DFT results

Calculations on the reaction Mo(EtCp)* + H* → Mo* + EtCpH* on Mo(110) (EtCpH: 1-ethylcyclopentadiene) with r²SCAN+rVV10//rev-vdW-DF2 (remark: the same calculation in rev-vdW-DF2 missed its lab check; the saddle is only one stage's, and another may be higher; DFT didn't follow the whole path) yield an activation barrier from the separately adsorbed reactants of 2.02 eV.
With RPBE//rev-vdW-DF2, we obtain for the reaction Ir(CH2CHCH2)* + O* → Ir(CH2CCH2)* + OH* on Ir(111) an activation barrier from the separately adsorbed reactants of 2.26 eV.
With rev-vdW-DF2, we obtain for the step from cyclo[CCHCHCHCHCH]* and O* (initial state) to cyclo[CCCHCHCHCH]* and OH* (final state) on the Ru(101̄1) facet (remark: this method missed its lab check) an activation barrier from the separately adsorbed reactants of 1.54 eV.
With r²SCAN+rVV10//rev-vdW-DF2, we obtain for the step from cyclo[CCCH₂CHCHCHCH₂CH]* and O* (initial state) to cyclo[CCCH₂CHCHCCH₂CH]* and OH* (final state) on the Rh(111) facet (remark: the same calculation in rev-vdW-DF2 missed its lab check; the slab's lower magnetic state isn't used) an activation barrier from the separately adsorbed reactants of 1.57 eV.
Calculations on the reaction Al(CH3CH(CH2)CH3)3* + Ni(tmeda)Cl2* → Al(CH3CH(CH2)CH3)3Cl* + Ni(tmeda)Cl* on Al/Ni-terminated NiAl(110) (tmeda: tetramethylethylenediamine) with rev-vdW-DF2 (remark: this method missed its lab check; only an estimate, as no saddle converged) yield an activation barrier from the separately adsorbed reactants of 0.10 eV.
Calculations on the elementary step Al(CH₃)₃Cl* + Ti(CH₃)Cl₂* → Ti(CH₃)₂Cl₂* + Al(CH₃)₂Cl* on the Al-terminated (110) surface of γ-TiAl with r²SCAN+rVV10//rev-vdW-DF2 (remark: the same calculation in rev-vdW-DF2 missed its lab check; the energy of spin polarization is rev-vdW-DF2's; the saddle is only one stage's, and another may be higher; DFT didn't follow the whole path; the slab's lower magnetic state isn't used) yield an activation barrier from the separately adsorbed reactants of 0.23 eV.
Calculations on the reaction HI* + O* → OH* + I* on Al-terminated Al₃Ta(110) with r²SCAN+rVV10//rev-vdW-DF2 (remark: the same calculation in rev-vdW-DF2 missed its lab check; the path may rise further; only an estimate, as no saddle converged; the top lies below the separated reactants or products) yield an activation barrier from the separately adsorbed reactants of -0.05 eV.
Calculations on the elementary step CHCHCHCCHO* + O* → CHCHCHCCO* + OH* on Cu(111) with r²SCAN+rVV10//rev-vdW-DF2 (remark: the same calculation in rev-vdW-DF2 missed its lab check) yield an activation barrier from the separately adsorbed reactants of 1.37 eV.